DFT results

| formula | space group | functional | formation energy [eV per atom] |
|---|---|---|---|
| tetragonal TiSiC2 | No. 115 | GGA-PBEsol | 0.0 |